trigonal Al2Pt2LaZn [P-3m1] by LDA -> D(E) averaged from about 0.2 eV below to about 0.2 eV above EF 0.496 states/eV per atom